Computed values

Crystal & Symmetry & Functional & Remark & Energy of mixing from Zn2AsBr and Zn2PBr in the P2 structure [meV/atom] \\
\hline
Zn$_{6}$AsP$_{2}$Br$_{3}$ & P2 & HSEsol & doubtful: it includes the strain energy of another functional's geometry & -5.589 \\